Relaxed structures from a DFT study of the reaction O-H* + O-AlMe(OiPr)* → (O)2Al(OiPr)* + CH4 (later ligand exchange; following O-H* + AlMe2(OiPr) → O-AlMe(OiPr)* + CH4; the grafted Al is bonded to one O and one OH of the surface) on Si(100)-(2×1), with one OH and one H on each dimer, and every OH on the same side of the row

They can include metastable forms, forms that only their symmetry keeps from distorting, and reference structures, such as a clean host or a free molecule. Many lattices were held, and may come from another functional. Learned potentials proposed many of the starting structures, and made any amorphous part.

A slab (1 Al, 3 C, 29 H, 5 O and 56 Si atoms), relaxed in r2SCAN+rVV10 with the first 32 atoms held:
94
Lattice="10.8715 0 0 0 10.8715 0 0 0 27.5" pbc="T T F"
H 0.806 0.806 6.006
H 6.239 0.804 6
H 1.912 1.912 6.006
H 7.35 1.914 6
H 3.524 3.524 6.006
H 8.957 3.522 6
H 4.63 4.63 6.006
H 10.068 4.632 6
H 0.804 6.239 6
H 6.242 6.242 6.006
H 7.348 7.348 6.006
H 1.914 7.35 6
H 3.522 8.957 6
H 8.959 8.959 6.006
H 4.632 10.068 6
H 10.066 10.066 6.006
Si 0 0 6.928
Si 5.436 0 6.928
Si 2.718 2.718 6.928
Si 8.154 2.718 6.928
Si 0 5.436 6.928
Si 5.436 5.436 6.928
Si 2.718 8.154 6.928
Si 8.154 8.154 6.928
Si 4.077 1.359 8.287
Si 9.513 1.359 8.287
Si 1.359 4.077 8.287
Si 6.795 4.077 8.287
Si 4.077 6.795 8.287
Si 9.513 6.795 8.287
Si 1.359 9.513 8.287
Si 6.795 9.513 8.287
Si 8.133 0.024 9.645
Si 5.47 2.7 9.639
Si 10.846 2.74 9.641
Si 8.162 5.413 9.644
Si 2.697 5.461 9.641
Si 0.024 8.144 9.644
Si 5.413 8.174 9.645
Si 2.738 10.836 9.639
Si 1.347 1.338 10.904
Si 4.097 4.09 10.909
Si 6.777 6.786 10.932
Si 9.519 9.528 10.93
Si 6.803 1.364 11.082
Si 9.497 4.07 11.071
Si 1.367 6.81 11.073
Si 4.074 9.502 11.083
Si 2.766 2.668 12.165
Si 8.176 8.13 12.217
Si 10.864 0.02 12.278
Si 5.412 5.446 12.286
Si 10.869 5.437 12.431
Si 8.157 2.716 12.502
Si 2.726 8.145 12.504
Si 5.446 10.864 12.461
Si 1.458 3.975 13.561
Si 4.02 1.416 13.709
Si 6.72 4.148 13.741
Si 9.454 6.848 13.718
Si 6.877 9.419 13.672
Si 1.293 9.587 13.734
Si 9.584 1.314 13.807
Si 4.12 6.721 13.823
Si 2.222 0.513 14.931
Si 0.569 2.283 14.935
Si 4.92 3.214 14.934
Si 3.145 4.859 14.94
Si 7.656 5.942 14.944
Si 10.371 8.65 14.929
Si 8.63 10.334 14.941
Si 5.958 7.676 14.968
H 2.601 0.167 16.335
H 5.26 2.83 16.339
H 8.048 5.575 16.34
H 10.724 8.28 16.335
O 0.381 2.927 16.446
O 2.476 5.014 16.443
O 5.57 8.188 16.498
O 8.016 10.601 16.474
H 6.152 8.872 16.851
H 8.578 0.205 17.094
Al 1.182 4.218 17.217
H 1.682 7.116 18.188
O 0.682 4.648 18.755
H 0.01 7.214 18.787
C 1.046 7.018 19.075
H 3.266 5.376 19.186
C 1.177 5.626 19.668
H 1.352 7.782 19.796
C 2.608 5.3 20.058
H 2.673 4.287 20.463
H 0.536 5.555 20.557
H 2.973 5.996 20.818

A slab (1 Al, 3 C, 29 H, 5 O and 56 Si atoms), relaxed in r2SCAN+rVV10 with the first 32 atoms held:
94
Lattice="10.8715 0 0 0 10.8715 0 0 0 27.5" pbc="T T F"
H 0.806 0.806 6.005
H 6.239 0.804 6
H 1.912 1.912 6.005
H 7.35 1.914 6
H 3.524 3.524 6.005
H 8.957 3.522 6
H 4.63 4.63 6.005
H 10.068 4.632 6
H 0.804 6.239 6
H 6.242 6.242 6.005
H 7.348 7.348 6.005
H 1.914 7.35 6
H 3.522 8.957 6
H 8.959 8.959 6.005
H 4.632 10.068 6
H 10.066 10.066 6.005
Si 0 0 6.928
Si 5.436 0 6.928
Si 2.718 2.718 6.928
Si 8.154 2.718 6.928
Si 0 5.436 6.928
Si 5.436 5.436 6.928
Si 2.718 8.154 6.928
Si 8.154 8.154 6.928
Si 4.077 1.359 8.287
Si 9.513 1.359 8.287
Si 1.359 4.077 8.287
Si 6.795 4.077 8.287
Si 4.077 6.795 8.287
Si 9.513 6.795 8.287
Si 1.359 9.513 8.287
Si 6.795 9.513 8.287
Si 8.133 0.024 9.644
Si 5.469 2.701 9.639
Si 10.846 2.739 9.641
Si 8.163 5.411 9.643
Si 2.696 5.462 9.64
Si 0.025 8.145 9.644
Si 5.412 8.175 9.643
Si 2.736 10.836 9.639
Si 1.346 1.338 10.907
Si 4.095 4.09 10.907
Si 6.776 6.785 10.928
Si 9.522 9.531 10.93
Si 6.804 1.365 11.08
Si 9.498 4.069 11.071
Si 1.366 6.81 11.073
Si 4.071 9.502 11.082
Si 2.764 2.669 12.166
Si 8.179 8.128 12.209
Si 10.862 0.021 12.285
Si 5.41 5.448 12.282
Si 10.87 5.437 12.431
Si 8.16 2.715 12.502
Si 2.724 8.146 12.505
Si 5.444 10.865 12.455
Si 1.459 3.977 13.566
Si 4.02 1.416 13.707
Si 6.719 4.148 13.733
Si 9.454 6.848 13.714
Si 6.877 9.419 13.658
Si 1.292 9.586 13.74
Si 9.584 1.317 13.818
Si 4.121 6.723 13.821
Si 2.223 0.515 14.933
Si 0.573 2.288 14.944
Si 4.923 3.213 14.929
Si 3.152 4.862 14.942
Si 7.65 5.945 14.93
Si 10.369 8.645 14.934
Si 8.625 10.327 14.936
Si 5.96 7.683 14.961
H 2.605 0.172 16.337
H 5.269 2.83 16.333
H 8.033 5.579 16.327
H 10.714 8.271 16.342
O 2.497 5.016 16.447
O 0.399 2.937 16.459
O 5.593 8.205 16.491
O 7.987 10.571 16.466
H 6.154 8.923 16.811
H 8.565 0.109 17.118
Al 1.205 4.234 17.225
H 9.167 3.973 18.174
H 9.181 5.685 18.65
O 0.807 4.742 18.765
C 9.279 4.659 19.02
H 8.462 4.47 19.721
C 10.629 4.479 19.69
H 10.725 3.438 20.034
H 10.712 6.448 20.552
C 10.806 5.408 20.876
H 0.923 5.275 21.32
H 10.048 5.209 21.639
